Simulation summary

Calculations on silver bismuth sulfide (Ag5Bi3S7) (No. 160) with DFT-PBE yield a net magnetic moment of 0.00 μB/atom. With DFT (r2SCAN), we obtain for scandium iron phosphide (ScFe4P2) (No. 136) a net magnetic moment of 1.43 μB/atom. Calculations on cesium lead fluoride (Cs2PbF6) (No. 225) with DFT (r2SCAN) yield a net magnetic moment of 0.00 μB/atom. With r2SCAN+U, we obtain for SrFe2O4 (Cmcm) a net magnetic moment of 0.00 μB/atom. With DFT (r2SCAN), we obtain for hafnium cobalt silicide (Hf6CoSi3) (No. 71) a net magnetic moment of 0.00 μB/atom. With r2SCAN+rVV10, we obtain for RbBi2BrF6 (P-3m1) a net magnetic moment of 0.00 μB/atom. With DFT-PBE, we obtain for CrO2H (Pnnm) a net magnetic moment of 0.00 μB/atom. Calculations on Mo3Ni3SiP2 (No. 189) with DFT (r2SCAN) yield a net magnetic moment of 0.00 μB/atom. With DFT (r2SCAN), we obtain for Mg3NiS4 (R-3m) (remark: the magnetic order is undecided) a net magnetic moment of 0.25 μB/atom. Calculations on Cs2RbBiF6 (P21/c) with DFT (r2SCAN) yield a net magnetic moment of 0.00 μB/atom. With DFT (r2SCAN), we obtain for Na2Mn(SO4)F2 (No. 20) a net magnetic moment of 0.00 μB/atom. With r2SCAN+rVV10, we obtain for pyrophanite (MnTiO3) a net magnetic moment of 0.00 μB/atom.